| compound | space group | case | method | E_g (PBEsol+U+V) [eV] |
|---|---|---|---|---|
| Sc6WO12 | R-3 | element: W | PBEsol+U+V (U and V by linear response) | 3.97 |